Computed values

InGaZnO4 quenched into the amorphous state at 3 K ps⁻¹, H atom (neighbours Ga at 1.61 Å (which has 3 O), Zn at 1.72 Å (3 O); nearest O at 2.54 and 2.77 Å) at an O vacancy holding one H (charge +1; as H on metal; the missing O was bonded to 2 Ga and 1 Zn; nearest metals Ga at 1.7 Å, Zn at 1.8 Å, Ga at 2.1 Å, Zn at 3.6 Å and In at 3.6 Å)
functional: HSE06 on r²SCAN geometries
remark: such values missed their lab check, which had only other elements; a learned potential made the glass; includes a lasting rearrangement of the glass
C_Q(²H): 0.102 MHz
asymmetry ηQ of the quadrupole coupling tensor: 0.11